Calculated properties

## CaSO4 in I41/amd, (110) surface
DFT-r2SCAN results
surface energy per unit area: 0.56 J/m2

## HfMoAl₆ intermetallic in P4/mmm, tetragonal, (101)-oriented surface
DFT-r2SCAN results
surface energy per unit area: 1.67 J/m2

## FeCo₆ intermetallic in I4/mmm, tetragonal, (105)-oriented surface
DFT-r2SCAN results
surface energy per unit area: 2.67 J/m2

## Sc₈Sb₄Se₃ in C2/m, monoclinic, (201̄)-oriented surface
DFT-r2SCAN results
surface energy per unit area: 0.55 J/m2

## BeCdSn2As4 in I-42m, (114) surface
r²SCAN+rVV10 results
remark: may be polar
surface energy per unit area: 0.86 J/m2

## LaScIr intermetallic in P4/nmm, tetragonal, (111)-oriented surface
r²SCAN+rVV10 results
surface energy per unit area: 1.32 J/m2

## sodium copper oxide NaCu₃O₂ in Ibam, orthorhombic, (010)-oriented surface
DFT-r2SCAN results
remark: may be polar
surface energy per unit area: 1.71 J/m2

## titanium molybdenum germanide Ti₂MoGe₆ in C222, orthorhombic, (001)-oriented surface
DFT-r2SCAN results
surface energy per unit area: 1.57 J/m2

## SiAs4Te8 in F-43m, (210) surface
r²SCAN+rVV10 results
surface energy per unit area: 0.30 J/m2

## zinc-blende GaBi in F-43m, (311) surface
DFT-r2SCAN results
surface energy per unit area: 0.62 J/m2

## calcium gallium phosphide CaGa₂P₂ in P6₃/mmc, hexagonal, (213̄0)-oriented surface
DFT-r2SCAN results
surface energy per unit area: 0.93 J/m2

## thallium silver zinc sulfide TlAgZn₂S₄ in I4̄2m, tetragonal, (102)-oriented surface
DFT-r2SCAN results
surface energy per unit area: 0.43 J/m2

## barium bromide BaBr₄ in P1̄, triclinic, (010)-oriented surface
r²SCAN+rVV10 results
surface energy per unit area: 0.17 J/m2

## lead gallium telluride PbGa₂Te₄ in Cccm, orthorhombic, (010)-oriented surface
r²SCAN+rVV10 results
surface energy per unit area: 0.28 J/m2

## scandium silver germanide Sc₂AgGe₂ in P4/mbm, tetragonal, (201)-oriented surface
DFT-r2SCAN results
surface energy per unit area: 1.10 J/m2

## potassium barium tin telluride K₂BaSnTe₄ in I4̄2m, tetragonal, (100)-oriented surface
r²SCAN+rVV10 results
surface energy per unit area: 0.34 J/m2